Calculated properties

DFT-PBE gives the (010) surface plane of InSb [No. 59] (9.1 Å film) a mean distance to the nearest neighbour of 3.045 Å, a distance between the film's outermost nuclei of 6.121 Å and a shortest distance between two atoms of 3.029 Å.

DFT-PBEsol predicts that the (010) surface plane of Ta2O5 [No. 65] (19.5 Å film) has a mean distance to the nearest neighbour of 1.933 Å, a distance between the film's outermost nuclei of 17.52 Å and a shortest distance between two atoms of 1.880 Å.

DFT-PBE predicts that the (10-10) surface plane of wurtzite CdS [No. 186] (18.1 Å film) has a mean distance to the nearest neighbour of 2.528 Å, a distance between the film's outermost nuclei of 16.11 Å and a shortest distance between two atoms of 2.431 Å.

DFT (r2SCAN) gives the (001) surface plane of beta-Na3SbS4 (17.8 Å film) a mean distance to the nearest neighbour of 2.561 Å, a distance between the film's outermost nuclei of 17.12 Å and a shortest distance between two atoms of 2.336 Å.

DFT-PBEsol predicts that the (100) surface plane of ZrTiO4 [No. 119] (3.9 Å film) has a mean distance to the nearest neighbour of 1.895 Å, a distance between the film's outermost nuclei of 3.204 Å and a shortest distance between two atoms of 1.780 Å.

DFT-PBEsol predicts that the (10-11) surface of Gd2O2Se [P-3m1] (12.0 Å film) has a mean distance to the nearest neighbour of 2.337 Å, a distance between the film's outermost nuclei of 10.70 Å and a shortest distance between two atoms of 2.096 Å.

DFT (r2SCAN) predicts that the (010) surface plane of Nb2O5 [No. 59] (19.3 Å film) has a mean distance to the nearest neighbour of 1.857 Å, a distance between the film's outermost nuclei of 17.47 Å and a shortest distance between two atoms of 1.775 Å.

DFT-PBEsol gives the (111) surface of NiSi2 [Fm-3m] (18.7 Å film) a mean distance to the nearest neighbour of 2.317 Å, a distance between the film's outermost nuclei of 16.87 Å and a shortest distance between two atoms of 2.289 Å.

PBE+D3(BJ) gives a 2D sheet of Pd5AlI2 [No. 139] (1 layer) a mean distance to the nearest neighbour of 2.698 Å, a height between the outermost atoms of 7.316 Å and a lattice constant a of 4.016 Å.

DFT-PBEsol gives the (110) surface plane of Hg2SeTe [No. 26] (11.6 Å film) a mean distance to the nearest neighbour of 2.662 Å, a distance between the film's outermost nuclei of 9.701 Å and a shortest distance between two atoms of 2.542 Å.

DFT-PBEsol predicts that the (010) surface plane of InGaAl2N4 [No. 8] (8.1 Å film) has a mean distance to the nearest neighbour of 1.891 Å, a distance between the film's outermost nuclei of 6.842 Å and a shortest distance between two atoms of 1.801 Å.

DFT-PBEsol gives the (11-20) surface of NaBiTe2 [R3m] (7.9 Å film) a mean distance to the nearest neighbour of 2.877 Å, a distance between the film's outermost nuclei of 5.662 Å and a shortest distance between two atoms of 2.789 Å.